Simulation summary

Compound  Space group  Case  Functional  Ionization potential [eV]
Si<sub>2</sub>CSn  Fmm2, #42  (100) facet, 16.5 Å thick  r2SCAN+SOC  4.84
Ta<sub>3</sub>O<sub>7</sub>F  Cmmm, #65  (010) facet, 5.3 Å thick  EV93  5.41